| Compound | Symmetry | Theory | G-modulus [GPa] | Elastic modulus [GPa] |
|---|---|---|---|---|
| Sc2Mg2Zr4Nb2Al9 | P-6m2 | r²SCAN | 80 | 192 |
| Ag3SbSe2S2 | C2 | r²SCAN+rVV10 | 12 | 33 |
| Hf3C2 | Fddd | r²SCAN | 126 | 306 |
| IrTe2 | P-3m1 | r²SCAN+rVV10 | 28 | 72 |
| calcium thiosilicate (Ca2SiS4) | Fd-3m | r²SCAN | 37 | 94 |
| LaNb3O6 | P6_322 | r²SCAN | 92 | 232 |
| KLi2Al3Si2O10 | C2 | r²SCAN | 28 | 69 |
| Mg2HfNi | Cmcm | r²SCAN | 36 | 91 |
| Zr13Hg6N8 | P-3m1 | r²SCAN | 72 | 186 |
| trigonal GST124 | - | r²SCAN+D4 | 22.6 | 54.5 |
| CuCoO2 delafossite | - | r²SCAN | 78 | 207 |
| CuZnGaSi3S3 | C2/m | r²SCAN+rVV10 | 40 | 103 |
| Ag3AlO4 | P-43n | r²SCAN | 27 | 77 |
| Ti3Fe3AlSb3 | Imm2 | r²SCAN | 67 | 175 |
| Mg3Si4H4Br6 | P-3m1 | r²SCAN | 11 | 26 |
| Mg8Co3Mn3O16 | C2/m | r²SCAN+U | 96 | 239 |
| MnGeTe2 | R-3m | r²SCAN | 32 | 80 |
| LiAl3As2S2 | Pmc21 | r²SCAN+rVV10 | 30 | 78 |
| Ba3PbSn4O12 | P4mm | r²SCAN | 97 | 239 |
| NaLiO | P4/nmm | r²SCAN | 34 | 86 |
| Dy3Sc2Ga3O12 | I4_1/acd | r²SCAN | 75 | 195 |
| Ba13Au14As14 | P-3 | r²SCAN | 31 | 78 |
| Bi2MgO6 | Pbcn | r²SCAN | 57 | 146 |
| Sn4B2O11 | P2 | r²SCAN | 73 | 193 |